According to HSE06, NiAs-type ScTe has a density of states within about 0.2 eV of the Fermi level of 0.515 states/eV per atom.
At the HSE06 level, Cu3Nb (P4/nmm) (remark: doubtful) shows a density of states within about 0.2 eV of the Fermi level of 0.340 states/eV per atom.
According to r2SCAN+D3(BJ), CrB-type VB (Cmcm) (+1.2% biaxial strain in the (100) plane) has a density of states within about 0.2 eV of the Fermi level of 0.295 states/eV per atom, a mean Fermi velocity of 4.166 10⁵ m/s, an energy relative to the unstrained cell of 5.317 meV/atom and a mean in-plane stress, positive in tension of 7.918 GPa.
According to PBEsol, AuPtRhLu (Pmmm) (on the lattice of ScRhPtAu) has a density of states within about 0.2 eV of the Fermi level of 0.741 states/eV per atom and a mean Fermi velocity of 3.495 10⁵ m/s.
According to MS-B86bl, Ti2Co3Al (R-3m) (on the lattice of Sc2Co3Al) has a density of states within about 0.2 eV of the Fermi level of 0.909 states/eV per atom.
According to LDA, TaNb5 (Cmmm) has a density of states within about 0.2 eV of the Fermi level of 1.491 states/eV per atom.
According to rVV10, ordered NiTe0.25S0.75 (Pm) has a density of states within about 0.2 eV of the Fermi level of 0.795 states/eV per atom, a shear modulus (Hill average) of 19.44 GPa, a Young's modulus (Hill average) of 51.01 GPa and a Poisson's ratio (Hill average) of 0.312.
According to rMS-RPBEl, Co2Sn2Ge (P-3m1) (on the lattice of Co2Al2Ge) has a density of states within about 0.2 eV of the Fermi level of 0.333 states/eV per atom.
According to rev-vdW-DF2, Nb2Ta4C3 (P3m1) has a density of states within about 0.2 eV of the Fermi level of 0.256 states/eV per atom.
According to r2SCAN, SnNiLa2 (R3m) has a density of states within about 0.2 eV of the Fermi level of 0.518 states/eV per atom and a mean Fermi velocity of 3.430 10⁵ m/s.
At the LDA level, Al5Cu3 (Cmm2) (remark: doubtful) shows a density of states within about 0.2 eV of the Fermi level of 0.317 states/eV per atom.
According to PBEsol, RuW3 (Fm-3m) has a density of states within about 0.2 eV of the Fermi level of 1.055 states/eV per atom, a mean Fermi velocity of 4.054 10⁵ m/s, a shear modulus (Hill average) of 110.8 GPa, a Young's modulus (Hill average) of 298.1 GPa, an elastic constant C11 of 424.0 GPa and an elastic constant C12 of 270.7 GPa.